DFT results

cubic LaGaO3 | PBEsol (remark: doubtful) | hole mass (harmonic mean over directions): 0.976 m_e
MgScNO (#57) | HSE06 | volume: 12 Å³ per atom
CoAlGe (#74) | MACE-MPA-0 (machine-learned potential) | transverse speed of sound in a polycrystal: 2.516 km/s | elastic Debye temperature: 343.3 K
SrCaCr2O8 (I-4m2) | r2SCAN | shear modulus (Hill average): 24.95 GPa | Young's modulus (Hill average): 67.11 GPa | elastic constant C11: 135.5 GPa | elastic constant C12: 18.92 GPa | elastic constant C13: 42.49 GPa